First-principles data

r2SCAN meta-GGA predicts that an O atom (bonded to 2 In and 2 Zn; 2.19 Å from the defect) at interstitial H (charge -1; as a hydroxyl; nearest metals Zn at 2.5 Å, Zn at 2.6 Å, Zn at 2.6 Å, In at 2.7 Å and In at 2.8 Å) in indium zinc oxide (amorphous, 2 In per 1 Zn) (remark: not checked against measurements; a learned potential made the glass; it may ionize in a larger cell; metals trap two of the electrons, and in HSE06 such forms are almost never as stable as charge +1; without the cell's charged background, about 0.2 eV higher per unit of positive charge; with the core hole its sign may differ) has an initial-state ΔBE(O 1s) vs. the O mean in the defect-free film of 0.40 eV and an initial-state O 1s core-level shift (CLS) from the same atom's binding energy in the pristine structure of -0.12 eV.
harmonic transition-state theory on RPBE//rev-vdW-DF2 predicts that Al(CH3CH(CH2)CH3)2 + RuF5 → Al(CH3CH(CH2)CH3)2F + RuF4 (all species adsorbed, RuAl(110), Al/Ru termination) has a log10 kb (s⁻¹ per site, unit coverages) at 300 °C of -1.5.